Fe5GeB2 (space group I4/mcm, tetragonal) by r2SCAN with spin-orbit coupling in second variation → r2SCAN orbital moment on the atom with the largest magnetic moment 0.042 Bohr magnetons
YMnSi (space group P4/nmm, tetragonal) by r2SCAN with spin-orbit coupling in second variation → r2SCAN orbital moment on the atom with the largest magnetic moment 0.003 Bohr magnetons
MgMnO3 (space group R-3, rhombohedral) by r2SCAN with spin-orbit coupling in second variation → r2SCAN orbital moment on the atom with the largest magnetic moment -0.015 Bohr magnetons
ThCr2Si2-type KNi2Se2 by r2SCAN with spin-orbit coupling in second variation → r2SCAN orbital moment on the atom with the largest magnetic moment 0.089 Bohr magnetons
YMn2B6 (space group Immm, orthorhombic) by r2SCAN with spin-orbit coupling in second variation → r2SCAN orbital moment on the atom with the largest magnetic moment -0.005 Bohr magnetons
t-Fe3B (space group I-4, tetragonal) by r2SCAN with spin-orbit coupling in second variation → r2SCAN orbital moment on the atom with the largest magnetic moment 0.047 Bohr magnetons
Sc3Fe8Al (space group P3m1, trigonal) by r2SCAN with spin-orbit coupling in second variation → r2SCAN orbital moment on the atom with the largest magnetic moment 0.040 Bohr magnetons
CoZn3 (space group I4/mmm, tetragonal) by r2SCAN with spin-orbit coupling in second variation → r2SCAN orbital moment on the atom with the largest magnetic moment 0.054 Bohr magnetons
Y6MnBi2 (space group P-62m) by r2SCAN with spin-orbit coupling in second variation → r2SCAN orbital moment on the atom with the largest magnetic moment -0.003 Bohr magnetons
Mn4N3 (space group P4/mmm, tetragonal) by r2SCAN with spin-orbit coupling in second variation → r2SCAN orbital moment on the atom with the largest magnetic moment -0.005 Bohr magnetons